Computed values

Within PBEsol ΔSCF on r2SCAN+rVV10 geometries, a Br atom (bonded to Hf, and to 3 Co of the surface; one of 2 alike) of intact adsorbed HfBr4 on clean (0001) surface of cobalt (adsorbed at a surface density of 1.19 × 10¹⁴ per cm²) (remark: not checked against measurements) is found to have a Br 3d5/2 binding energy shift relative to Br bonded to Hf in gas-phase HfBr4 (work function of the adsorbate-free surface added) of -1.67 eV.
A gain peak (mostly the scissor of CH2 bonded to two C; the lower in wavenumber of 2 such) in the infrared difference spectrum (after less before, reacting groups only, field normal to the surface, 20 cm-1 line width) of the step O-H* + Ir(EtCp)(cod) → O-Ir(cod)* + EtCpH (cod = 1,5-cyclooctadiene) on alpha-cristobalite SiO2 (101) surface carrying 4.9 × 10¹⁴ single silanols/cm² (1.6 nm² per periodic cell) was studied in r2SCAN+rVV10 (remark: not checked against measurements; the product may have lower forms), where its ΔI_IR gained per cell (equal-height single line) equals 1.1 km/mol.
An Al atom (bonded to 3 C, and to 3 W of the surface) of intact adsorbed AlMe3 on bare W(110) (coverage 0.88 per nm²) was studied in r2SCAN ΔSCF on r2SCAN+rVV10 geometries (remark: not checked against measurements; at best metastable, as a reacted form is lower), where its core-level Al 2p3/2 binding-energy shift (relative to Al bonded to 3 C in gaseous AlMe3, after adding the adsorbate-free surface's work function) equals -2.26 eV, its initial-state part of the Al 2p3/2 shift (relative to Al bonded to 3 C in gaseous AlMe3, after adding the adsorbate-free surface's work function) equals 0.79 eV and its final-state (screening) part of the Al 2p3/2 shift (relative to Al bonded to 3 C in gaseous AlMe3, after adding the adsorbate-free surface's work function) equals -3.05 eV.
Within r2SCAN, the 12 Zn atoms in amorphous multicomponent oxide with In, Ga and Zn cations in a mole ratio of 1:4:1 (quenched, defect-free, sample ID 6) (remark: such values missed their lab check; a learned potential made the glass) is found to have a mean absolute ⁶⁷Zn quadrupolar coupling constant C_Q over all sites of 22.8 MHz, a mean abs(C_Q) of ⁶⁷Zn (9 sites, Zn–O CN = 4) of 25.0 MHz and a mean abs(C_Q) of ⁶⁷Zn (3 sites, Zn–O CN = 5) of 16.2 MHz.
Within LAK on r2SCAN geometries, a Zn atom (bonded to 5 O; 3.85 Å from the defect) at interstitial H (charge +1; as a hydroxyl; nearest metals Ga at 2.4 Å, Ga at 2.5 Å, Zn at 2.9 Å, In at 3.1 Å and Ga at 3.2 Å) in amorphous multicomponent oxide with In, Ga and Zn cations in a mole ratio of 1:2:1 (remark: such values missed their lab check; a learned potential made the glass) is found to have a C_Q(⁶⁷Zn) of -13.4 MHz.
Y/V co-substituted Pca2₁ ZrO2 (Y on 6.25% of cation sites, V on 6.25% of cation sites) (cell and ions relaxed to zero stress, single Zr28Y2V2O64 SQS cell) was studied in LDA (remark: linear only in small fields), where its mean strain-clamped static permittivity, electronic plus ionic equals 32.7, its clamped static relative permittivity along a (long axis) equals 31.3, its low-frequency dielectric constant along [010], clamped cell equals 30.0 and its ε_33^S (static, polar axis c) equals 36.8.
Within LAK on r2SCAN geometries, a Zn atom (bonded to 5 O; 3.11 Å from the defect) at interstitial H (charge -1; as H on metal; nearest metals Zn at 1.6 Å, Zn at 1.8 Å, Zn at 3.1 Å, Zn at 3.2 Å and Ga at 3.3 Å) in amorphous Ga-Zn oxide (Ga:Zn = 1:5) (remark: such values missed their lab check; a learned potential made the glass; usually not the lowest form at this charge) is found to have a C_Q(⁶⁷Zn) of -21.6 MHz.
Within r2SCAN+rVV10, the reaction O-H* + Zr(NMe2)4 → O-Zr(NMe2)3* + HNMe2 (first ligand exchange) on hydroxylated m-HfO2(001) with 7.6 bridging OH per nm² (A_cell = 1.06 nm²) is found to have a ΔZPE (separated reactants → separated products) of 0.00 eV.
CH3O adsorbed on Ru(0001) precovered with 1.3 (Cp) per nm² (1.59 nm² cell) was studied in rev-vdW-DF2 (remark: this method missed its lab check on clean surfaces), where its formation energy referenced to gas-phase CH4, H2O and H2 equals 0.43 eV.
The W–Al complex (W_Hf–Al_Zr) in ordered Hf0.5Zr0.5O2 (space group Pc) (polar orthorhombic phase, Hf and Zr in alternate (001) planes, charge -1, spin 1, about C1 symmetry, nucleus: O with 1 W at 2.03 Å, 1 Hf at 2.12 Å and 1 Zr at 2.16 Å, 2.03 Å from the atom with the most spin) was studied in HSE06, where its smallest-magnitude principal value of the ¹⁷O hyperfine tensor equals 0.87 MHz, its ¹⁷O principal hyperfine coupling constant (middle by magnitude) equals -1.50 MHz, its ¹⁷O A-tensor eigenvalue of largest magnitude equals 6.94 MHz and its core-polarisation term of the isotropic ¹⁷O HFCC equals 1.93 MHz.
The Zn–Ge complex (Zn_Al–Ge_Al) in wurtzite AlN (charge +1, spin 1/2, about C1 symmetry, nucleus: N with 3 Al at 1.90 Å and 1 Zn at 2.22 Å, with the most spin) was studied in HSE06, where its p-projected spin magnetization within the atom's PAW sphere equals 0.405 electrons.
the gas-phase conversion of Ta(CH3)3Cl2 to Ta(CH3)3ClI via protonolysis by HI with release of HCl was studied in ωB97M-V//ωB97X-D3(BJ) (remark: this method missed its lab check on transition metals' reaction enthalpies), where its heat of reaction ΔH at 298 K equals 26.3 kJ/mol, its reaction Gibbs energy Δ_rG at 100 °C and 1 bar equals 24.4 kJ/mol, its reaction Gibbs energy Δ_rG at 200 °C and 1 bar equals 24.1 kJ/mol, its reaction Gibbs energy Δ_rG at 300 °C and 1 bar equals 23.8 kJ/mol and its reaction Gibbs energy Δ_rG at 400 °C and 1 bar equals 23.5 kJ/mol.
Within r2SCAN, InAlP2 in the P-4m2 structure with 6.25% substitution of Al by Ge (6.8×10²⁰ cm⁻³) (ordered alloy, periodic dopants in charge state q = 0, undoped lattice parameters from r2SCAN, w/o SOC) (remark: not checked against measurements) is found to have a calculated ε̄_s(maj) − E_V of the in-gap Ge s level, majority spin of 1.54 eV, a calculated bottom of the Ge s in-gap level in the majority-spin channel, referenced to the valence band maximum of 1.39 eV, a calculated E_top(Ge s, majority spin, in gap) − E_VBM of 1.64 eV, a filling of the majority-spin germanium s level in the gap of 98 % and a Ge weight of the majority-spin Ge s gap level of 28 %.
the third transition state in the aqueous cleavage of the Si-O bond of Si(OH)3-OH by water (6 further explicit waters, in pure water, associative path; at this point: Si-O breaks) was studied in B3LYP-D4/C-PCM, where its distance between the central Si and the leaving O equals 2.175 Å and its magnitude of the imaginary wavenumber equals 97 1/cm.
Al-substituted polar orthorhombic HfO2 with Al on 12.5% of cation sites and 3.12% of the O sites vacant to compensate it ((111) film, -2% biaxial strain, Hf28Al4O62 SQS cell, homogeneous polarization switching via the tetragonal phase) was studied in HSE06 on r2SCAN+rVV10 geometries (remark: not checked against measurements; a more distorted form of the stress-free polar phase is lower; the path passes a structure below both polar states; the tetragonal structure is distorted), where its barrier height for polarization switching equals 7.4 meV per formula unit.
the reaction Si3H8* → SiH3SiH2SiH2* + H* on Si-terminated NbSi2(10-12) precovered with 7.8 CH3 per nm² (1.53 nm² cell) was studied in RPBE//rev-vdW-DF2 (remark: the surface itself rearranges; may include a further rebuilding of the surface; getting through the layer probably has a higher barrier; it binds differently on the clean surface), where its change in apparent activation energy relative to the clean surface, both measured from the gas phase equals 1.08 eV.
a polar o-phase (Pca21) Hf0.5Zr0.5O2 (001) layer between two grounded Si-terminated CoSi2 (001) contacts (8 cation planes thick, ordered alloy, fluorite-type CoSi2 strained to fit the film, abrupt single-domain model, polarization counted from cubic fluorite, with 1/2 N added for each outermost cation at its top interface, polarized toward the top interface) was studied in RPBE on r2SCAN+rVV10 geometries (remark: not checked against measurements; the electrode is strained by up to 5.1%; includes any change in the interface's reconstruction), where its excess-N formation energy E_f relative to the stoichiometric interface (μ_N from N2 at 0 K, uncorrected) equals -0.31 eV per N added.
Within HSE06 ΔSCF on r2SCAN+rVV10 geometries, a C atom (bonded to 2 H, N and C; C-N 1.50 Å, C-C 1.52 Å) of intact adsorbed Zr(NEtMe)4 on bare β-Si3N4(0001) (coverage 0.67 per nm²) (remark: its lab check passed, but had no case like this; the surface is metastable, as it has a lower form; partly dissociated, with a bond stretched by over 18%) is found to have a C 1s BE (vs. E_vac of the adsorbate-free surface, one-point calibration to experiment) of 290.67 eV.
the gas-phase dissociative electron attachment e⁻ + YCl2(NHtBu) → YCl(NHtBu) + Cl⁻ was studied in ωB97M-V//ωB97X-D3(BJ) (remark: not checked against measurements), where its thermodynamic threshold (T = 0 K) equals 1.87 eV.
ZnTe:Al (F-43m, N_Al = 2.8×10²⁰ cm⁻³, 1.56% of Zn sites) (periodic doping, neutral charge state, lattice vectors held at pristine r2SCAN+rVV10 values, SOC off) was studied in r2SCAN (remark: the same calculation in HSE06 missed its lab check), where its absorption-edge blueshift of the pristine host in the rigid-band approximation (RBA) at equivalent electron doping equals 0.534 eV, its optical effective mass m*_opt from rigidly filling the undoped host's conduction band with as many electrons equals 0.232 m_e and its unscreened plasma energy of the undoped host in the rigid-band approximation at the same electron concentration equals 1.29 eV.
Within r2SCAN with half a core hole, an O atom (of a hydroxyl; neighbours Zn at 2.12 Å (which has 4 O), Zn at 2.13 Å (4 O), In at 2.21 Å (6 O); H at 0.996 Å; 1.0 Å from the defect) at interstitial H (charge +1; as a hydroxyl; nearest metals Zn at 2.5 Å, In at 2.6 Å, Zn at 2.6 Å, In at 2.8 Å and In at 3.0 Å) in low-density non-crystalline InGaZnO4 (mass density 4.75 g/cm³) (broadening of 1 eV, energy axis shifted so the ZnO peak matches experiment) (remark: such values missed their lab check; a learned potential made the glass) is found to have a photon energy at which the O K-edge absorption cross section first reaches 0.25 Mb of 533.02 eV, a centroid energy of the O K-edge absorption spectrum between 528 and 548 eV of 539.81 eV, a 1st peak energy in O K-XANES (of 3 peaks) of 533.8 eV, an O K-edge absorption peak energy (2nd of 3 peaks) of 537.4 eV and an O K-edge absorption peak energy (3rd of 3 peaks) of 541.3 eV.
2H-WSe2 (P63/mmc) with Re on 3.12% of the W sites (5.0×10²⁰ cm⁻³) (bulk layered crystal, periodic array of neutral dopants, at the undoped r2SCAN+rVV10 lattice, site symmetry mm2, no spin-orbit coupling) was studied in r2SCAN on r2SCAN+rVV10 geometries (remark: not checked against measurements; another form is close in energy, and other methods may prefer it), where its dopant-induced VB edge shift (host-core reference) equals -0.023 eV, its VBM spectral weight equals 98 %, its Re character at the top of the valence band equals 2.5 % and its E_v(minority spin) − E_v(majority spin) equals 0.025 eV.
gaseous Ti(NEtMe)4 (name: tetrakis(ethylmethylamido)titanium) was studied in G0W0@ωB97X-D3(BJ)//ωB97X-D3(BJ) (remark: not checked against measurements), where its binding energy of occupied level 1, counted from the highest, with levels of like energy grouped equals 7.6 eV, its binding energy of occupied level 2, counted from the highest, with levels of like energy grouped equals 8.1 eV, its binding energy of occupied level 3, counted from the highest, with levels of like energy grouped equals 8.3 eV, its binding energy of occupied level 4, counted from the highest, with levels of like energy grouped equals 10.6 eV, its binding energy of occupied level 5, counted from the highest, with levels of like energy grouped equals 10.6 eV and its binding energy of occupied level 6, counted from the highest, with levels of like energy grouped equals 12.1 eV.
Within HISS, a C vacancy with added 4 H near the interface of SiO2 on the polar faces of 4H-SiC (depth 3.8 Å in the 4H-SiC, SiO2 on Si-face (0001), interface 1) (remark: one site in one model; a metastable level in HSE06; the same calculation in HSE06 missed its lab check) is found to have a thermodynamic transition level ε(+2/+1) relative to the 4H-SiC valence band maximum of 1.88 eV.